Within RPBE-D3//r2SCAN+rVV10, SiMe2(NMe2)2 adsorbed on bare rutile TiO2(110) (0.87 intact molecules per nm²) (remark: not checked against measurements; depends on the slab's thickness) is found to have an E_ads (negative for stable adsorption) of -1.31 eV.

A C atom (bonded to H and 2 C, and to Ru of the surface; one of 5 alike) of intact adsorbed benzaldehyde on bare Ru(0001) (coverage 0.99 per nm²) was studied in r2SCAN ΔSCF on r2SCAN+rVV10 geometries (remark: not checked against measurements), where its core-level C 1s binding-energy shift (relative to C bonded to H and 2 C in gaseous benzaldehyde, 1.39 and 1.39 Å from its heavy neighbours, after adding the adsorbate-free surface's work function) equals -1.42 eV, its initial-state part of the C 1s shift (relative to C bonded to H and 2 C in gaseous benzaldehyde, 1.39 and 1.39 Å from its heavy neighbours, after adding the adsorbate-free surface's work function) equals 1.26 eV and its final-state (screening) part of the C 1s shift (relative to C bonded to H and 2 C in gaseous benzaldehyde, 1.39 and 1.39 Å from its heavy neighbours, after adding the adsorbate-free surface's work function) equals -2.68 eV.

An O atom (neighbours In at 2.08 Å (which has 5 O), In at 2.16 Å (6 O), In at 2.19 Å (5 O), In at 2.33 Å (6 O); 2.54 Å from the defect) at an O vacancy (charge 0; the missing O was bonded to 3 In and 1 Zn; nearest metals Zn at 1.6 Å, In at 2.0 Å, In at 2.2 Å, In at 2.4 Å and In at 3.6 Å) in amorphous 5:1:3 indium-gallium-zinc oxide was studied in r²SCAN (remark: such values missed their lab check; a learned potential made the glass; it may ionize in a larger cell; the sign means little, as η is near 1), where its ¹⁷O quadrupole coupling C_Q (eQV_zz/h) equals 2.54 MHz and its asymmetry parameter η of the electric field gradient tensor equals 0.97.

Within r2SCAN ΔSCF on r2SCAN+rVV10 geometries, a C atom (bonded to 3 H and C) of intact adsorbed EtSH on clean (110)-oriented InP surface (adsorption density 0.68 nm⁻²) (remark: its lab check passed, but had no case like this) is found to have an EB(C 1s) (adsorbate-free surface E_vac = 0, calibrated to one experimental line) of 290.28 eV.

The band of the rock of NH2 bonded to Si (3 modes per cell) at the reacting site before the step N-H* + HfCp(NMe2)3 → N-Hf(C5H5)(NMe2)2* + HNMe2 on β-Si3N4(0001) functionalized with NH2 at 6.0/nm² and NH at 6.0/nm² (cell area 1.5 nm²) was studied in rev-vdW-DF2 (remark: not checked against measurements), where its out-of-plane IR intensity per cell equals 3.1 km/mol.

Within r²SCAN, polar o-Hf0.5Zr0.5O2 with 6.25% of the cations replaced by La and 1.56% of the O sites left vacant as compensation ((111) layer under equibiaxial strain of 0%, one Hf15Zr15La2O63 special quasi-random cell, domain-wall-free polarization reversal through the tetragonal phase) (remark: the same calculation in r2SCAN+rVV10 missed its lab check; the tetragonal structure is distorted; real films switch at far lower fields) is found to have a homogeneous-switching coercive field from the path's steepest slope, forward of 17.4 MV/cm and an intrinsic Ec from the steepest slope of the path (backward) of 10.2 MV/cm.

a silicon dangling bond back-bonded to three silicon atoms near the interface of Al2O3 with Si(001) (0.9 Å into the Si from interface 1, the upper (001) face of Si against Al2O3, total charge +1, reaction: Si-H + H in a bond of the channel → bare Si + H2) was studied in HISS (remark: one path at one site in one model; an end point may not be fully relaxed; the path dips below its end; the same calculation in HSE06 missed its lab check), where its FS energy vs. bare neutral DB, H2(g) and a hole at the Si VB edge equals 0.15 eV.

SiH3* dissociation to SiH2* + H* over the hexagonal MoSi2(10-11) surface with Si termination was studied in r2SCAN+rVV10//rev-vdW-DF2 (remark: not checked against measurements), where its ΔE of reaction with adsorbates at infinite separation equals -0.49 eV.

Within r2SCAN with half a core hole, an O atom (neighbours Ga at 1.83 Å (which has 4 O), Zn at 1.88 Å (4 O), In at 2.02 Å (5 O)) in amorphous 4:2:3 indium-gallium-zinc oxide (no defects, quench #2, broadening = 1 eV, energy calibrated to expt. ZnO peak) (remark: such values missed their lab check; a learned potential made the glass) is found to have an O K-edge absorption onset at a cross section of 0.25 Mb of 531.96 eV, an O K-edge absorption centroid position in the 528–548 eV window of 539.18 eV, an oxygen K-edge absorption peak energy (1st of 4 peaks) of 533.5 eV, an energy of the 2nd of 4 peaks in the O K-edge XANES of 536.9 eV, an O K-edge photoabsorption peak location (no. 3 of 4) of 538.7 eV and an O K-edge NEXAFS peak position (4th of 4) of 544.8 eV.

The hop of a single Ni impurity into an adjacent Al vacancy in Al [No. 225] (d = 2.83 Å, Δ(x, y, z) = (0, 0.5, 0.5) in fractional coordinates) was studied in r2SCAN + a wind-force scattering model (remark: this method missed its lab check), where its wind effective valence times resistivity, K, with the current parallel to the atomic jump (negative sign for a wind force along the electron flow) equals -264 uOhm cm.

An In atom (neighbours O at 2.13, 2.13, 2.14, 2.16, 2.30 and 2.42 Å; nearest metal Zn at 3.01 Å) in amorphous InGaZnO4 (cooled at 270 K/ps) (defect-free, quenched sample 4) was studied in r²SCAN (remark: not checked against measurements; a learned potential made the glass), where its In 1s binding energy shift without final-state effects, relative to the In average in the defect-free film equals 0.04 eV.

gaseous Rh(MeCp) (name: (methylcyclopentadienyl)rhodium) was studied in ωB97M-V without VV10//ωB97X-D3(BJ) (remark: not checked against measurements), where its mean static electronic polarizability volume α′ equals 14.7 Å3.

gaseous WCp (name: (cyclopentadienyl)tungsten) was studied in CCSD(T)//ωB97X-D3(BJ) (remark: not checked against measurements; a ground state's spin is unsure), where its vertical electron detachment energy of the anion equals 0.99 eV.

The reaction Si-C + H2 → Si-H + H-C of one molecule with one Si-C bond in hydrogenated amorphous silicon carbonitride (SiCN:H) with 39% H (modelled as Si36N22C28H54) (at one 1.89 Å bond picked for a low product, with the attacked Si bonded to 1 H, 1 N and 2 C, and the leaving C to 1 H and 3 Si at angles of 90°, 110° and 146° to the bond) was studied in transition-state theory on r2SCAN+rVV10 (remark: not checked against measurements; the glass is a bond-switching model; no tunnelling or back reaction), where its log10 of the attempt frequency in s⁻¹ at 900 °C, including the zero-point energy factor equals 8.6.

the gas-phase dissociation Ru(allyl)Br → RuBr + allyl was studied in CCSD(T)//ωB97X-D3(BJ) (remark: not checked against measurements), where its bond dissociation energy (BDE) at 0 K equals 3.26 eV.

The band of the antisymmetric Si-H stretch of SiH3 bonded to Si (one mode per cell) at the reacting site after the step Si2H6(g) → Si2H5* + H* (at two bonded surface atoms (bare Si and bare Si)) on Si(110) covered with hydrogen except at the reacting site (cell area 1.3 nm²) was studied in GGA-PBEsol (remark: not checked against measurements; the product may have lower forms; rough, from few k-points), where its infrared intensity per cell, sum of the two in-plane polarizations equals 88 km/mol.